DFT results

| Compound | System | Theory | Shortest center-to-ligand Co-Cl distance [Å] | Longest Co–Cl distance from the central atom to a ligand [Å] | Co–O interatomic distance [Å] | Cl–Co–Cl valence angle [°] | Narrowest Cl–Co–O angle [°] | Maximum bond angle θ(Cl-Co-O) [°] |
|---|---|---|---|---|---|---|---|---|
| gaseous CoCl2(OH2) | name: aquadichlorocobalt | ωB97X-D3(BJ) | 2.147 | 2.157 | 2.093 | 161 | 97 | 102 |